Calculated properties

- O interstitial near the SiO2–Si(111) interface, d = 0.5 Å into Si from interface 2, 2-fold Si coordination for q = 0, 2-fold for q = -2: HISS (remark: one site in one model; one charge is only metastable; its depth differs with its charge; the same calculation in HSE06 missed its lab check) defect level (0/-2) above E_V of silicon 3.04 eV